| Formula | System | Theory | Remark | Result |
|---|---|---|---|---|
| Y-doped monoclinic HfO2 (P21/c) with Y on 12.5% of cation sites and charge-compensating vacancies on 3.12% of O sites | in-plane cell vectors of the polar phase's (001) plane scaled by 0% biaxial strain, own orientation of lowest energy, one special quasi-random Hf28Y4O62 cell | DFT-LDA | not checked against measurements | mean static k value at fixed strain 17.0; out-of-plane static permittivity at fixed strain, long axis along the film normal and twofold axis in plane 14.9; tr(ε∞)/3 4.86; ε_min^S (static, smallest principal value) 14.7; intermediate principal low-frequency dielectric constant at constant strain, ionic plus electronic 17.8; largest principal static relative permittivity ε^S 18.6 |
| tetragonal (P42/nmc) Hf0.5Zr0.5O2 with Sc on 3.12% of the cation sites and Ta on 3.12% of the cation sites | stress-free, one quasi-random Hf15Zr15ScTaO64 cell | DFT (r2SCAN) | the same calculation in r2SCAN+rVV10 missed its lab check; functionals disagree widely | mean static k value at fixed strain 82.4; ε_min^S (static, smallest principal value) 17.9; intermediate principal low-frequency dielectric constant at constant strain, ionic plus electronic 97.2; largest principal static relative permittivity ε^S 131.9 |
| perovskite (CaTiO3)_8 containing 1 Ca-site Y and 1 Ti-site Al | single stress-free SQS, space group P1, pseudocubic axes a ≤ b ≤ c, single-domain response at 0 K and constant strain | DFT-LDA | the same calculation in r2SCAN+rVV10 missed its lab check; the cell is polar, so this may be a frozen ferroelectric's response; r2SCAN+rVV10 overestimates undoped CaTiO3's permittivity | directionally averaged static relative permittivity εr 95.8; static relative permittivity along the a axis 94.3; static dielectric constant along b 109; zero-frequency relative permittivity for E ∥ c 84.0 |
| polar orthorhombic (Pca2_1) Hf0.5Zr0.5O2, Sn on 6.25% of cation sites, uncompensated O vacancies on 1.56% of O sites | relaxed lattice parameters and positions (zero stress), one Hf15Zr15Sn2O63 SQS, no configurational averaging | hybrid DFT (HSE06) | not checked against measurements | mean static k value at fixed strain 23.4; tr(ε∞)/3 4.63; ε11^S (static, a = long axis) 20.1; static dielectric constant along b at fixed strain 24.7; static dielectric tensor component ε33 at fixed strain, with 3 along the polar axis c 25.4 |
| Hf0.5Zr0.5O2:Ti (Pca2₁, Ti on 12.5% of cation sites) | (001) film, +2% biaxial strain, one Hf14Zr14Ti4O64 SQS | r2SCAN+rVV10 | not checked against measurements | mean static k value at fixed strain 35.0; through-thickness static dielectric constant at fixed strain 39.2; tr(ε∞)/3 5.08; ε11^S (static, a = long axis) 24.0; static dielectric constant along b at fixed strain 41.7; static dielectric tensor component ε33 at fixed strain, with 3 along the polar axis c 39.2 |
| polar orthorhombic ZrO2 (space group Pca2₁) | (101)-oriented film, -2% biaxial strain | DFT (r2SCAN) | not checked against measurements | mean static k value at fixed strain 24.6; through-thickness static dielectric constant at fixed strain 25.5; tr(ε∞)/3 5.04; ε11^S (static, a = long axis) 21.3; static dielectric constant along b at fixed strain 25.0; static dielectric tensor component ε33 at fixed strain, with 3 along the polar axis c 27.4 |
| m-ZrO2 (space group P21/c) with substitutional Y at 12.5% and Ti at 6.25% of cation sites plus charge-compensating vacancies at 3.12% of O sites | relaxed lattice parameters and positions (zero stress), one Zr26Y4Ti2O62 SQS, no configurational averaging | DFT (PBEsol) | - | mean static k value at fixed strain 21.2; ε_min^S (static, smallest principal value) 17.1; intermediate principal low-frequency dielectric constant at constant strain, ionic plus electronic 21.8; largest principal static relative permittivity ε^S 24.7 |
| monoclinic (P21/c) HfO2 with Pb on 9.38% of the cation sites and compensating vacancies on 4.69% of the O sites | stress-free, one quasi-random Hf29Pb3O61 cell | DFT (r2SCAN) | - | mean static k value at fixed strain 19.8; ε_min^S (static, smallest principal value) 17.1; intermediate principal low-frequency dielectric constant at constant strain, ionic plus electronic 20.8; largest principal static relative permittivity ε^S 21.5 |